With r2SCAN meta-GGA, we obtain for GaAl2PSb2 in Imm2 an E_form of -0.3 eV/atom.